Simulation summary

ωB97M-V//ωB97X-D3(BJ) predicts that the dissociation of gas-phase InCl(NH₃)⁺ into In(NH₃)⁺ and Cl (remark: not checked against measurements) has an E_diss at 0 K of 1.36 eV.
r2SCAN-D4//PBE0-D3(BJ) predicts that the gas-phase reaction Al(iPr-amd)I2 → Al(CH3)I2 + CH3CH(CH3)NC(CH3)NCHCH3 (iPr-amd: N,N'-diisopropylacetamidinate) (remark: the same calculation in ωB97M-V missed its lab check on main-group barriers; the saddle lies below the separated products; a bond opens before this saddle, over an unknown barrier) has an activation enthalpy of an individual reaction step at 298 K of 247.6 kJ mol⁻¹.
HSE predicts that diffusion of interstitial Mn in Ge (path: the lowest for long-range travel, charge +2) (remark: the same calculation in r2SCAN missed its lab check) has a lowest principal value of the elastic dipole difference, saddle point minus orientation-averaged ground state (positive = expansive) of 0.6 eV, an intermediate principal value of the saddle-point elastic dipole tensor relative to the orientation-averaged ground state (positive = expansive) of 3.0 eV and a highest principal value of the activation elastic dipole tensor (saddle point minus orientation-averaged ground state, positive for expansion) of 3.0 eV.
r2SCAN+rVV10 gives AlN (wurtzite), Sc content 20.8% of cation sites (unstressed, one Al₃₈Sc₁₀N₄₈ SQS, uniform polarity inversion across the flat-layer hexagonal state) (remark: not checked against measurements) a ΔE_sw (switching barrier) of 139.7 meV per formula unit and a total energy change on polarization reversal with the dopant configuration frozen of 2.2 meV per formula unit.
r2SCAN+rVV10 gives the wurtzite polymorph of ZnO ((0001) film, ε_xx = ε_yy = -1%) a volume per cation site of 23.19 Å³, an axial ratio of 1.645, a mean u parameter of 0.3741 and an in-plane film stress, averaged over the two in-plane directions (tensile > 0) of -2.2 GPa.
r2SCAN+rVV10 gives a surface Ru atom (bonded to 9 Ru, and to Cl and Hf of the adsorbate; level with the adsorbate-free surface's top heavy atom) beside reacted HfCp2Cl2 (split into C10H10ClHf (on Ru) and Cl (on Ru)) on pristine ruthenium (0001) substrate (adsorbed at an areal density of 0.99/nm²) (remark: other products may be lower) a length of the shortest ruthenium–ruthenium bond of 2.60 Å, a d_max(Ru–Ru) of 2.75 Å, a Ru–Cl(ads) bond length of 2.46 Å and a Ru–Hf(ads) bond length of 3.25 Å.
LAK with a full core hole on r2SCAN geometries predicts that an O atom (neighbours Ga at 1.90 Å (which has 4 O), Ga at 1.96 Å (3 O), Ga at 1.99 Å (4 O); 2.03 Å from the defect) at an O vacancy (charge 0; the missing O was bonded to 2 Ga and 1 Zn; nearest metals Ga at 1.7 Å, Ga at 1.8 Å, Zn at 1.9 Å, Zn at 2.9 Å and Zn at 3.6 Å) in amorphous InGaZnO4 of low density (5.24 g/cm³) (1 eV broadening, energy scale calibrated to ZnO's measured peak) (remark: not checked against measurements; a learned potential made the glass) has a σ_peak (O K-edge absorption, 1st of 3 peaks) of 1.06 Mb, an O K-edge XAS peak cross-section (peak 2 of 3) of 0.86 Mb and an O K-edge absorption cross section at the 3rd of 3 peaks of 0.43 Mb.
transition-state theory on ωB97M-V//r2SCAN+rVV10 with a CCSD(T) cluster correction predicts that the etch step (*O)2SiF2 + HF(g) → (*O)SiF3 + *OH (HF breaking the Si-O back bond, with a neighbouring group of the surface as the proton's relay; once the site has reacted with 1 HF) on OH-covered SiO₂ (101) surface (α-cristobalite model) with 4.9 (Si-O)3Si-OH groups per nm² (periodic surface cell, 1.63 nm² in area) (remark: r2SCAN+rVV10 missed its lab check on barriers) has a base-10 logarithm of the forward rate per unoccupied site in s⁻¹, from the gas at 1 Torr, 25 °C of -20.7, a base-10 logarithm of the forward rate per unoccupied site in s⁻¹, from the gas at 1 Torr, 250 °C of -11.4, a base-10 logarithm of the forward rate per unoccupied site in s⁻¹, from the gas at 1 Torr, 600 °C of -6.5, a log10 k_ads→TS (s⁻¹) at 25 °C, adsorbed state as reactant of -17.9, a log10 k_ads→TS (s⁻¹) at 250 °C, adsorbed state as reactant of -5.3 and a log10 k_ads→TS (s⁻¹) at 600 °C, adsorbed state as reactant of 1.3.